Computed values

Crystal	Space group	System	measured	Theory	Remark	net magnetization [μB/atom]
Cr₂GaC (chromium gallium carbide)	C2/m	-	-	DFT-r2SCAN	-	1.05
VO2At	Cmcm	-	-	HLE17	-	0.25
TiFe₂Co₂Au	Imm2	(001) plane strained biaxially by +2%	-	PBEsol+SOC	doubtful	1.09
EuAgSeF	P4/nmm	+1% uniaxial strain along [110]	-	DFT-PBEsol	-	1.74
CuSiO₃ (copper metasilicate)	Pmma	(001) plane strained biaxially by +1%	-	r2SCAN+rVV10	not the ground state	0.20
LaPdMnGe₂	I-4m2	-	-	WC	-	0.73
tetragonal rutile vanadium dioxide	-	-	-	DFT-PBEsol	-	0.33
CoSnCl₅F	P1	at 1 GPa	-	DFT-PBEsol	-	0.38
MnZnP2O7	C2	-	-	HISS	-	0.45
Ba₂CrTeO₆	Fm-3m	-	-	PBEsol+SOC	-	0.36
Co4Rh	I4/m	+2% biaxial strain in the (001) plane, other dimensions held	-	DFT-HSE06	-	1.77
TiCo3	R-3m	-	-	v2-sregTM	-	0.69
L12 FePt₃	-	+3% uniaxial strain parallel to [110]	unstrained FePt3 (disordered fcc, Fm-3m): saturation moment per atom = 1 μB (disordered by cold working, low temperature)	DFT-PBEsol	not the ground state	1.07
ErPtBi	F-43m	-	-	WC	doubtful: the run may have ended in a false, metastable or unconverged electronic or spin state	0.89
MoAu₅	P2/m	-	-	PBEsol+SOC	-	0.34
Al₃VO₄Cl₄	Fmm2	-	-	HSE06+D3(BJ)	-	0.17
Mn₂CoAl	P4mm	-	Mn2CoAl (inverse Heusler, F-43m): saturation moment per atom = 0.5 μB	DFT-r2SCAN	doubtful: a reported test of magnetic order or of stability may not show what is said of it	1.94
TiMnPb	P63/mmc	-	-	vdW-DF	doubtful	0.73
V₂Co₃	I4/mmm	-	-	r2SCAN+rVV10	doubtful	0.39
Y₄TiAl₅	P4/mmm	-	-	DFT-r2SCAN	-	0.10
Mn4S3Se	Cm	on the lattice of Cd4S3Se	-	HISS	-	2.50
SrIrFeGe2	I-4m2	-	-	DFT-HSE06	doubtful: the cells may be in different spin or electronic states, so their differences needn't come from the stated change	0.47
MnIrRhSn	Pmmm	keeping the MnCoIrSn lattice	-	DFT (LDA)	-	0.95
NbCrC₂	P4/mmm	-	-	AM05	-	0.44
Ti₅Co	P4/mmm	-	-	LDA (VWN)	-	0.00
Fe₆IrRh₂Au₃	C2/m	-	-	optB86b-vdW	-	1.67
SrCo₃Ga₂	P6/mmm	-	-	DFT-PBEsol	-	0.39
MnZnTe₂	P-4m2	-	-	rVV10	-	0.00
La₂FeAlO₆	I4/m	(001) plane strained biaxially by +1.5%	-	DFT-r2SCAN	not the ground state; doubtful: two programs disagree under PBEsol	0.50
VZr2S6	P-31m	-	-	DFT-r2SCAN	-	0.11
Sr₃V₂O₆	I4/mmm	-	-	DFT-r2SCAN	-	0.33
Co₄Zn	I4/m	at 8 GPa	-	DFT-PBEsol	-	1.15